low-density amorphous structure of InGaZnO₄ at 4.75 grams per cubic centimetre, Zn atom (bonded to 4 O; 3.72 Å from the defect) at interstitial H (charge -1; as H on metal; nearest metals In at 1.9 Å, In at 1.9 Å, Ga at 3.2 Å, Ga at 3.2 Å and Zn at 3.3 Å)
functional: r²SCAN
remark: not checked against measurements; a learned potential made the glass; usually not the lowest form at this charge; includes a lasting rearrangement of the glass; without the cell's charged background, about 0.2 eV higher per unit of positive charge; with the core hole its sign may differ
initial-state Zn 1s binding-energy shift (relative to its element's mean in the defect-free film): -0.09 eV
initial-state Zn 1s binding-energy shift (relative to the same atom without the defect): -0.53 eV